Computed values

Calculations on NiCu2 in Immm with GGA-PBEsol yield a mean Fermi velocity of 4.327 10⁵ m/s.
Calculations on the point defect V(Sb)[0] (site 5 of 5) in AlSb in P1 (30-atom supercell) with GGA-PBEsol yield a density of states within about 0.4 eV of the Fermi level of 0.426 states/eV per atom.
With GGA-PBE, we obtain for a (11-20)-oriented surface of PtSeTe in P3m1 (3.9 Å thick) an electron affinity of 4.1 eV.
Calculations on a (11-20)-oriented surface of FeCoSi4 in R-3m (3.8 Å thick) with PET-OMat-S (machine-learned potential) yield a surface energy of 1.6 J/m2.